initially bare Si(100), with buckled dimers (p(2×2)), after adsorbing 6.8 I per nm², reaction 1/2 I2(g) → I(surface), 1.18 nm² cell by (RPA+rSE)@PBEsol//r2SCAN+rVV10 (remark: r2SCAN+rVV10 missed its lab check on metals) -> average ΔE of reaction over the coverage range from zero to the present coverage -1.89 eV